First-principles data

Si(100)-(2×1):H with one H per dimer atom versus amorphous SiO2 with 4.1 OH nm⁻², initial uptake of dimethylbis(methylcyclopentadienyl)hafnium with no inhibitor, 10 Pa precursor partial pressure / transition-state theory on r²SCAN+rVV10 (no better than guessing on published processes) (remark: this method missed its lab check on sticking probabilities; first steps on ideal surfaces, not a film's selectivity; one patch of a glass that a learned potential made; the slab has a lower form; this approach missed its lab check on selectivity) / log10 of the uptake rate on H-terminated Si over that on SiO2 (150 °C) -11.9 / log10 of the uptake rate on H-terminated Si over that on SiO2 (250 °C) -9.6 / log10 of the uptake rate on H-terminated Si over that on SiO2 (350 °C) -8.0